At the r2SCAN level, ordered W0.75Mo0.25B2 (P3m1) (remark: doubtful: it includes the strain energy of another functional's geometry) shows a formation energy per atom of -0.4 eV atom⁻¹.
At the SevenNet-0+D3(BJ) (machine-learned potential) level, ordered Ge0.5Si0.5O2 (Imm2) shows a formation energy per atom of -2.2 eV atom⁻¹.
According to PET-OMAD-S (machine-learned potential), SbAl2NP2 (I-4m2) has a formation energy per atom of -0.2 eV atom⁻¹.
According to vdW-DF-cx, Mg2CdZn3O6 (Cm) has a formation energy per atom of -1.9 eV atom⁻¹.
According to PBE, LiY3Pd2Cd2 (R-3m) has a formation energy per atom of -0.3 eV atom⁻¹.
At the r2SCAN level, VFeSb (F-43m) shows a formation energy per atom of -0.1 eV atom⁻¹.
At the r2SCAN level, Nb3Pt3SnGeSi2 (Pm) shows a formation energy per atom of -0.4 eV atom⁻¹.
According to PET-OMAD-S (machine-learned potential), ordered Mg0.5Cd0.5S (R-3m) has a formation energy per atom of -1.0 eV atom⁻¹.
According to SCAN, Ti2CN (Cm) (remark: doubtful: it includes the strain energy of another functional's geometry) has a formation energy per atom of -1.5 eV atom⁻¹.
At the r2SCAN level, Au3In4Sn2 (P-3m1) (P-3m1 order with 33% unlike pairs) shows a formation energy per atom of -0.2 eV atom⁻¹.
According to PBEsol, SiGe11 (P3m1) has a formation energy per atom of 0.0 eV atom⁻¹.
According to PBE, SrPbSn2O6 (Amm2) has a formation energy per atom of -1.8 eV atom⁻¹.